Computed values

When an O vacancy near the interface of amorphous La2O3 on amorphous SiO2 (3.3 Å into the amorphous SiO2 from interface 2, at a site bonded to 2 Si) is calculated with TASK (remark: one site in one model; a metastable level in HSE06; the same calculation in HSE06 missed its lab check), the (+1/0) charge transition level above the VBM of amorphous La2O3 is 0.01 eV.